Calculated properties

- Ca2ZrPd9 in P4/mmm: HSE12s density of electronic states g(E) within roughly 0.4 eV on either side of the Fermi level 0.290 states/eV per atom
- Hf3TaSe8, sheet: r²SCAN+D3(BJ) density of electronic states g(E) within roughly 0.4 eV on either side of the Fermi level 0.298 states/eV per atom